We ran DFT-LDA on TaTi5C4Si2 [P-3m1, #164] and found that its formation energy is -0.91 eV/atom.